Calculated properties

Q: What does PET-MAD-S 1.6 (machine-learned potential) give for Au3Cu2Ag [C2/m, no. 12] (remark: doubtful: the cell and its end members may not have kept one structure)?
A: The energy of mixing from AuCu and AuAg in the P4/mmm structure is 35.01 meV/atom.